DFT-r2SCAN gives the (110) surface of ZrPd2 (space group I4/mmm) (ending in ZrPd2 over ZrPd2) a surface energy of 1.51 J m-2.
DFT-r2SCAN predicts that the triclinic Ba3Sb2O6(01-1) surface (space group P-1, No. 2) (Ba termination above O) has a surface energy of 0.53 J m-2.
r2SCAN+rVV10 predicts that the trigonal Sr3Te2S(10-11) surface (space group P-3m1, No. 164) (a half layer of Sr termination above Te, Sr and S) has a surface energy of 0.67 J m-2.
r2SCAN+rVV10 predicts that the orthorhombic RbFeS2(001) surface (space group Immm, No. 71) (Rb termination above S) has a surface energy of 0.29 J m-2.
DFT-r2SCAN gives the triclinic CuNbO3F(001) surface (space group P-1, No. 2) (O termination above F) a surface energy of 0.93 J m-2.
DFT-r2SCAN gives the hexagonal Gd3CdAlS7(11-20) surface (space group P6_3, No. 173) (Gd termination above GdS3, S, Gd and S) a surface energy of 0.73 J m-2.
DFT-r2SCAN gives the rhombohedral Mo3S3I(11-20) surface (space group R-3, No. 148) (S termination above MoS) a surface energy of 0.44 J m-2.
DFT-r2SCAN predicts that the (001) face of litidionite (KNaCuSi4O10) (2 O termination above NaCu) has a surface energy of 0.76 J m-2.
DFT-r2SCAN predicts that the Ruddlesden-Popper Sr2CoO4(001) surface (O termination above Sr) has a surface energy of 0.63 J m-2.
r2SCAN+U predicts that the orthorhombic MnAlF5(001) surface (space group Cmcm, No. 63) (a half layer of Mn termination above 2 F) has a surface energy of 0.70 J m-2.
DFT-r2SCAN predicts that the monoclinic Ag2CuP4O12(001) surface (space group C2/c, No. 15) (O termination above O and P) has a surface energy of 0.41 J m-2.
DFT-r2SCAN predicts that the tetragonal LaRu2Al2B(101) surface (space group P4/mmm, No. 123) (a half layer of RuB termination above Al) has a surface energy of 2.04 J m-2.
r2SCAN+U predicts that the orthorhombic MnSc2TeO8(021) surface (space group Cmmm, No. 65) (a half layer of TeO2 termination above O) has a surface energy of 1.32 J m-2.
r2SCAN+rVV10 gives the (110) surface of SrBi3 (space group Pm-3m) (ending in half a plane of SrBi over 2 Bi) a surface energy of 0.64 J m-2.
DFT-r2SCAN gives the rhombohedral TaNbC2(10-14) surface (space group R-3m, No. 166) (TaNbC2 termination above TaNbC2) a surface energy of 1.62 J m-2.
DFT-r2SCAN gives the (112) surface of Sr2InGa7 (space group P-4m2) (ending in 2 Ga over Sr2InGa3) a surface energy of 0.64 J m-2.
DFT-r2SCAN predicts that the rhombohedral Be2(BO3)F(10-14) surface (space group R-3c, No. 167) (O termination above Be) has a surface energy of 0.85 J m-2.
DFT-r2SCAN gives the monoclinic VSbO5(110) surface (space group C2/c, No. 15) (O (out of VO) termination above V (out of VO) and O) a surface energy of 0.73 J m-2.
r2SCAN+rVV10 predicts that the tetragonal BaIrSi(001) surface (space group P4/nmm, No. 129) (Ba termination above Si) has a surface energy of 0.32 J m-2.
DFT-r2SCAN gives the (0001) surface of BaTi4(PO4)6 (space group R-3) (ending in Ti over 3 O) a surface energy of 1.40 J m-2.
DFT-r2SCAN predicts that the cubic Cr3GaC(111) surface (space group Pm-3m, No. 221) (a half layer of C termination above Cr3Ga) has a surface energy of 2.17 J m-2.
DFT-r2SCAN predicts that the (100) surface of Ba3NF3 (space group P21/m) (ending in F over Ba) has a surface energy of 0.26 J m-2.
DFT-r2SCAN predicts that the orthorhombic Mg6Sn2Ge(001) surface (space group Immm, No. 71) (Mg2Sn termination above Mg2Ge) has a surface energy of 0.71 J m-2.
DFT-r2SCAN gives the monoclinic TiTa5C3(110) surface (space group C2/m, No. 12) (Ta termination above Ta, 2 C, Ta, Ta and Ti) a surface energy of 3.21 J m-2.
r2SCAN+rVV10 predicts that the monoclinic Sr3Al2As4(101) surface (space group C2/c, No. 15) (Al termination above As) has a surface energy of 0.64 J m-2.
DFT-r2SCAN gives the tetragonal Y2Cu3Ga4Al(112) surface (space group P-4m2, No. 115) (CuGa termination above Y2CuGa2Al) a surface energy of 1.29 J m-2.
DFT-r2SCAN gives the monoclinic MgPdSi(001) surface (space group P2_1/c, No. 14) (Pd termination above Mg) a surface energy of 1.44 J m-2.
r2SCAN+rVV10 predicts that the (10-11) surface of RbTbSe2 (space group R-3m) (ending in half a plane of Rb over Se) has a surface energy of 0.63 J m-2.
r2SCAN+U gives the orthorhombic MnCrO4(011) surface (space group Cmcm, No. 63) (4 O termination above Cr) a surface energy of 0.49 J m-2.
DFT-r2SCAN gives the orthorhombic YNiSi(100) surface (space group Pnma, No. 62) (Y termination above NiSi) a surface energy of 1.74 J m-2.
DFT-r2SCAN predicts that the tetragonal Ho2Au2Sn(101) surface (space group P4_2/mnm, No. 136) (Au termination above Ho) has a surface energy of 1.07 J m-2.
DFT-r2SCAN predicts that the L12 ScPd3(111) surface (ScPd3 termination above ScPd3) has a surface energy of 1.64 J m-2.